First-principles data

formula  system  theory  remark  ground-state Bader charge of Ta [e]  QTAIM charge of Ta in the presence of the core hole, including the hole's charge [e]  initial-state ΔBE(Ta 4f7/2) range across like atoms (max − min) [eV]
bare Ta(110) surface  surface Ta atom (bonded to 10 Ta, and to O of the adsorbate; 0.1 Å above the adsorbate-free surface's top heavy atom; one of 3 alike) beside reacted N2O (split into N2 (on Ta) and O (on Ta)), surface coverage 0.81 nm⁻²  r²SCAN on r²SCAN+rVV10 geometries  other products may be lower  0.30  -0.38  0.12